{"formula": "amorphous fluorinated silicon oxide (SiOF) with 7 at.% fluorine (simulation cell Si36F8O68)", "case": "reaction Si-F + HF → Si-F + HF of one molecule with one Si-F bond, at one 1.58 Å bond picked for a low transition state, with the attacked Si bonded to F at 1.58, O at 1.60, O at 1.61 and O at 1.61 Å, and the leaving F to Si at 1.58 Å, the 2nd of 2 such", "xc": "r2SCAN on r2SCAN+rVV10 geometries", "remark": "the same calculation in r2SCAN+rVV10 missed its lab check on reaction energies; the glass is a bond-switching model; an exchange, so it measures only a rearrangement of the glass", "ΔE_rxn (vs. free molecule + empty glass, by-product removed to the gas phase, negative = favourable) [eV]": 0.00}
{"formula": "the reaction CH3CH2CH2CH3* → CH3CH2CH2CH2* + H* on Ni/Si-terminated NiSi(010) (axes b < a < c)", "xc": "r2SCAN+rVV10//rev-vdW-DF2", "remark": "not checked against measurements", "ΔE_rxn (species adsorbed separately) [eV]": -0.85}